Compound, System, Method, Remark, log10 of the forward rate constant from the adsorbed state (s⁻¹) at 250 °C
amorphous HfO2 with 6.7 OH per nm², "reaction O-H* + Ru(EtCp)(dmpd) → O-Ru(dmpd)* + EtCpH (Ru(EtCp)(dmpd) = (2,4-dimethylpentadienyl)(ethylcyclopentadienyl)ruthenium), 1.19 nm² cell, gas at 10 Pa", transition-state theory on rev-vdW-DF2//r2SCAN+rVV10, this method missed its lab check on sticking probabilities; crowded by its periodic images; one patch of a glass that a learned potential made; with estimated vibrations, -6.4